crystal & space group & theory & result \\
\hline
ReSnS₃Se & P3m1 & RPBE & total magnetic moment per atom 0.15 μ_B/atom \\
WZrK₂O₆ & P4/mmm & SCAN & density of states N(E) averaged over approximately E_F ± 0.2 eV 0.091 states/eV per atom \\